Calculated properties

crystal	symmetry	method	shortest distance from Li to its first shell of neighbours [Å]	longest distance from Li to its first shell of neighbours [Å]
monoclinic Bi2LiNbO6	Pm, monoclinic	PBEsol	1.963	2.149
monoclinic ordered Rb0.5Li0.5F	C2/c, monoclinic	PBEsol	1.805	1.880